At the r2SCAN + a Boltzmann size-effect model level, Mg (Im-3m) ((111) top surface, current along [10-1], single crystal with fully diffuse surfaces) (remark: not checked against measurements; the phonons aren't converged; the lattice has imaginary phonons at 295 K in one or more functionals) shows a square-wire resistivity at 295 K (5 nm wide) of 23.1 μΩ cm, a square-wire resistivity at 295 K (10 nm wide) of 14.7 μΩ cm and a square-wire resistivity at 295 K (20 nm wide) of 10.4 μΩ cm.
According to r2SCAN + a Boltzmann size-effect model, RhBe (Pm-3m) ((110) top surface, current in that plane and perpendicular to [001], single crystal with fully diffuse surfaces) (remark: not checked against measurements; its bulk resistivity comes from a calculation that missed its lab check) has a square-wire resistivity at 295 K (5 nm wide) of 17.3 μΩ cm, a square-wire resistivity at 295 K (10 nm wide) of 11.5 μΩ cm and a square-wire resistivity at 295 K (20 nm wide) of 8.60 μΩ cm.